{"formula": "MnTi2Se4", "sg": "C2/m", "xc": "r²SCAN", "shear modulus μ [GPa]": 39.5, "E [GPa]": 97.7, "Poisson's ratio (μ)": 0.24, "volumetric mass density [g/cm^3]": 5.39, "bulk modulus [GPa]": 61.7, "universal anisotropy": 0.18}